DFT results

| Compound | Case | Method | Remark | Result |
|---|---|---|---|---|
| amorphous HfSiO4 | reaction Hf-O + H2S → Hf-SH + H-O of one molecule with one Hf-O bond, at one 1.97 Å bond picked for a low product, with the attacked Hf bonded to 6 O, and the leaving O to 2 Hf at an angle of 107° to the bond | PBE0-D3(BJ) on r²SCAN+rVV10 geometries | barely checked against measurements; a learned potential made the glass; other bonds change too; probably about 0.2 eV too low, to judge by coupled cluster on molecules; the search is unsure in glasses with a metal; the attacked bond doesn't fully break | relative TS energy ΔE_TS (w.r.t. the gas-phase reactant and guest-free glass) -0.19 eV |
| NH2/NH-terminated β-Si3N4(0001) (6.0 and 6.0 nm⁻², respectively) | reaction N-WF3(NH2)2* + NH3 → N-WF2(NH2)3* + HF (co-reactant's ligand exchange; following N-H* + WF6 → N-WF5* + HF and then N-WF5* + NH3 → N-WF4(NH2)* + HF and then N-WF4(NH2)* + NH3 → N-WF3(NH2)2* + HF; the grafted W is bonded to one N of the surface; one surface proton has also moved), cell area 1.50 nm² | r²SCAN+rVV10 | this method missed its lab check on barriers; a higher saddle may lie on the way | transition state energy E_TS referenced to the non-interacting reactants 0.45 eV; reverse energy barrier starting from an intermediate 0.58 eV |